Relaxed structures from a DFT study of Ru(EtCp)2 adsorbed on bare Ta(110)

They can include metastable forms and reference structures, such as a clean host or a free molecule. Learned potentials proposed many of the starting structures, and made any amorphous part.

A slab (C14H18RuTa64), relaxed in r2SCAN+rVV10 with the first 32 atoms held:
97
Lattice="11.4097 0 0 -3.8032 10.7572 0 0 0 31" pbc="T T F"
Ta 0.951 1.345 5
Ta 3.803 1.345 5
Ta 6.656 1.345 5
Ta 9.508 1.345 5
Ta 0 4.034 5
Ta 2.852 4.034 5
Ta 5.705 4.034 5
Ta 8.557 4.034 5
Ta -0.951 6.723 5
Ta 1.902 6.723 5
Ta 4.754 6.723 5
Ta 7.606 6.723 5
Ta -1.902 9.412 5
Ta 0.951 9.412 5
Ta 3.803 9.412 5
Ta 6.656 9.412 5
Ta 0 0 7.329
Ta 2.852 0 7.329
Ta 5.705 0 7.329
Ta 8.557 0 7.329
Ta -0.951 2.689 7.329
Ta 1.902 2.689 7.329
Ta 4.754 2.689 7.329
Ta 7.606 2.689 7.329
Ta -1.902 5.379 7.329
Ta 0.951 5.379 7.329
Ta 3.803 5.379 7.329
Ta 6.656 5.379 7.329
Ta -2.852 8.068 7.329
Ta 0 8.068 7.329
Ta 2.852 8.068 7.329
Ta 5.705 8.068 7.329
Ta 0.946 1.349 9.639
Ta 3.816 1.335 9.607
Ta 9.506 1.351 9.648
Ta -0.016 4.041 9.626
Ta 2.847 4.019 9.605
Ta 1.903 6.717 9.649
Ta -1.893 9.405 9.638
Ta 0.97 9.404 9.614
Ta 3.812 9.396 9.635
Ta 6.667 1.341 9.654
Ta 5.708 4.047 9.673
Ta 8.543 4.057 9.677
Ta -0.971 6.728 9.662
Ta 4.77 6.721 9.672
Ta 7.589 6.725 9.704
Ta 6.657 9.405 9.651
Ta 2.864 0.03 11.829
Ta 4.793 2.6 11.84
Ta 0.937 5.321 11.842
Ta 8.501 0 11.857
Ta 11.352 0.032 11.855
Ta -0.91 2.714 11.88
Ta 1.923 2.701 11.869
Ta 7.683 2.684 11.893
Ta 3.762 5.292 11.923
Ta 2.894 8.023 11.931
Ta 0.032 8.078 11.921
Ta 1.875 10.689 11.88
Ta -2.83 8.173 11.985
Ta 6.614 5.306 12.086
Ta 9.467 5.437 12.108
Ta 5.722 8.103 12.064
C 4.305 7.042 13.625
C -1.245 7.336 13.689
C 4.767 5.555 13.801
H -0.129 7.548 13.936
H 3.912 4.837 14.001
H -1.225 5.048 14.106
Ru 7.551 6.79 14.125
H 3.366 7.296 14.165
C -1.753 6.027 14.288
H -2.146 9.322 14.333
C 5.467 7.739 14.39
H 5.595 2.628 14.457
C -2.184 8.243 14.458
H 7.3 3.114 14.61
H 5.337 8.794 14.624
C 5.782 5.505 14.88
C 6.353 3.001 15.156
C 5.936 6.827 15.402
C 9.091 6.264 15.597
C -2.548 7.657 15.72
C 5.936 4.314 15.791
H 6.492 2.218 15.905
H 6.834 9.566 16.049
H -3.039 10.416 16.121
H 4.973 4.163 16.3
H 8.922 5.513 16.356
H 6.152 7.073 16.434
H 6.656 4.584 16.57
C 7.725 9.721 16.659
C -2.972 8.404 16.943
H -2.068 8.604 17.534
H 7.818 7.757 17.572
H 7.423 10.204 17.589

A slab (C14H18RuTa64), relaxed in rev-vdW-DF2 with the first 32 atoms held:
97
Lattice="11.4314 0 0 -3.8105 10.7776 0 0 0 31.0589" pbc="T T F"
Ta 0.953 1.348 5.009
Ta 3.81 1.348 5.009
Ta 6.669 1.348 5.009
Ta 9.526 1.348 5.009
Ta 0 4.042 5.009
Ta 2.857 4.042 5.009
Ta 5.716 4.042 5.009
Ta 8.573 4.042 5.009
Ta -0.953 6.736 5.009
Ta 1.906 6.736 5.009
Ta 4.763 6.736 5.009
Ta 7.621 6.736 5.009
Ta -1.906 9.43 5.009
Ta 0.953 9.43 5.009
Ta 3.81 9.43 5.009
Ta 6.669 9.43 5.009
Ta 0 0 7.343
Ta 2.857 0 7.343
Ta 5.716 0 7.343
Ta 8.573 0 7.343
Ta -0.953 2.694 7.343
Ta 1.906 2.694 7.343
Ta 4.763 2.694 7.343
Ta 7.621 2.694 7.343
Ta -1.906 5.389 7.343
Ta 0.953 5.389 7.343
Ta 3.81 5.389 7.343
Ta 6.669 5.389 7.343
Ta -2.857 8.083 7.343
Ta 0 8.083 7.343
Ta 2.857 8.083 7.343
Ta 5.716 8.083 7.343
Ta 3.822 1.336 9.626
Ta 2.851 4.028 9.625
Ta 0.975 9.421 9.634
Ta 6.68 1.344 9.667
Ta 0.946 1.352 9.656
Ta 9.525 1.355 9.664
Ta -0.018 4.052 9.65
Ta 5.716 4.056 9.69
Ta 8.558 4.07 9.697
Ta -0.976 6.739 9.684
Ta 1.906 6.732 9.67
Ta 4.777 6.733 9.694
Ta 7.603 6.737 9.729
Ta -1.896 9.421 9.658
Ta 3.822 9.412 9.658
Ta 6.672 9.421 9.671
Ta 2.872 0.021 11.852
Ta 8.53 0 11.878
Ta 11.384 0.029 11.872
Ta 4.798 2.612 11.852
Ta -0.921 2.721 11.898
Ta 1.924 2.7 11.886
Ta 7.689 2.693 11.903
Ta 0.942 5.333 11.864
Ta 3.77 5.304 11.941
Ta 2.892 8.044 11.949
Ta 0.03 8.082 11.935
Ta 1.89 10.715 11.896
Ta -2.838 8.182 12.003
Ta 6.617 5.317 12.114
Ta 9.483 5.452 12.127
Ta 5.73 8.108 12.079
C 4.313 7.072 13.659
C -1.251 7.351 13.725
C 4.762 5.584 13.845
H 3.9 4.864 14.042
H -0.13 7.564 13.972
H -1.229 5.054 14.143
Ru 7.556 6.808 14.159
H 3.359 7.334 14.188
C -1.761 6.038 14.323
C 5.471 7.774 14.426
H -2.151 9.349 14.368
H 5.66 2.629 14.524
C -2.189 8.263 14.494
H 7.355 3.154 14.727
H 5.347 8.838 14.661
C 5.773 5.532 14.933
C 6.389 3.029 15.251
C 5.937 6.861 15.446
C 9.097 6.276 15.634
C -2.56 7.676 15.76
C 5.923 4.345 15.857
H 6.518 2.255 16.023
H 6.863 9.633 16.105
H -3.001 10.455 16.18
H 4.94 4.179 16.343
H 8.928 5.519 16.399
H 6.151 7.113 16.486
H 6.616 4.638 16.664
C 7.767 9.762 16.718
C -2.976 8.424 16.99
H 7.815 7.78 17.617
H -2.065 8.602 17.592
H 7.475 10.246 17.66

A slab (C14H18RuTa64), relaxed in vdW-DF2 with the first 32 atoms held:
97
Lattice="11.7143 0 0 -3.9048 11.0444 0 0 0 31.8277" pbc="T T F"
Ta 0.976 1.381 5.133
Ta 3.905 1.381 5.133
Ta 6.834 1.381 5.133
Ta 9.762 1.381 5.133
Ta 0 4.142 5.133
Ta 2.928 4.142 5.133
Ta 5.857 4.142 5.133
Ta 8.786 4.142 5.133
Ta -0.976 6.902 5.133
Ta 1.953 6.902 5.133
Ta 4.881 6.902 5.133
Ta 7.809 6.902 5.133
Ta -1.953 9.663 5.133
Ta 0.976 9.663 5.133
Ta 3.905 9.663 5.133
Ta 6.834 9.663 5.133
Ta 0 0 7.525
Ta 2.928 0 7.525
Ta 5.857 0 7.525
Ta 8.786 0 7.525
Ta -0.976 2.761 7.525
Ta 1.953 2.761 7.525
Ta 4.881 2.761 7.525
Ta 7.809 2.761 7.525
Ta -1.953 5.523 7.525
Ta 0.976 5.523 7.525
Ta 3.905 5.523 7.525
Ta 6.834 5.523 7.525
Ta -2.928 8.283 7.525
Ta 0 8.283 7.525
Ta 2.928 8.283 7.525
Ta 5.857 8.283 7.525
Ta 0.975 1.387 9.9
Ta 3.905 1.38 9.878
Ta 6.835 1.374 9.9
Ta 9.762 1.38 9.879
Ta -0.004 4.145 9.894
Ta 5.832 4.12 9.861
Ta 8.779 4.148 9.901
Ta 2.924 4.151 9.902
Ta 1.952 6.903 9.918
Ta 7.81 6.903 9.861
Ta -1.927 9.686 9.862
Ta 0.981 9.654 9.902
Ta 3.909 9.661 9.894
Ta 6.84 9.658 9.901
Ta -0.974 6.899 9.983
Ta 4.879 6.906 9.983
Ta 2.919 0.011 12.171
Ta 8.732 0.045 12.182
Ta 11.637 0.006 12.18
Ta -0.922 2.716 12.182
Ta 2 2.779 12.202
Ta 4.891 2.75 12.171
Ta 7.887 2.755 12.18
Ta 0.965 5.454 12.207
Ta 6.798 5.465 12.152
Ta -2.893 8.341 12.153
Ta 2.94 8.351 12.207
Ta 1.905 11.027 12.202
Ta 3.826 5.406 12.385
Ta 9.729 5.437 12.388
Ta 0.079 8.399 12.385
Ta 5.89 8.369 12.388
Ru 7.81 6.902 13.925
C -0.265 6.198 14.405
C 4.171 7.607 14.405
H 0.61 5.525 14.469
H 3.296 8.279 14.469
H 3.088 5.663 14.806
C 4.042 6.185 14.762
C -0.136 7.62 14.763
H 0.819 8.142 14.807
C -1.502 5.753 15.021
C 5.407 8.052 15.021
H 9.954 4.716 15.185
H 5.667 9.089 15.186
H 7.301 3.929 15.542
H -3.388 9.882 15.541
C 5.146 5.807 15.575
C -1.239 7.997 15.575
H 4.78 3.705 15.67
C -2.081 6.86 15.726
C 5.988 6.945 15.726
H -0.867 10.098 15.676
C 5.306 4.466 16.256
C -1.398 9.337 16.259
C 6.764 4.015 16.491
H 8.858 6.769 16.473
H 6.763 7.035 16.472
C -2.854 9.792 16.491
H 6.785 3.039 16.98
H -2.874 10.766 16.983
H 7.305 4.719 17.129
H 8.315 9.088 17.125
H 4.791 4.511 17.225
H -0.885 9.289 17.229
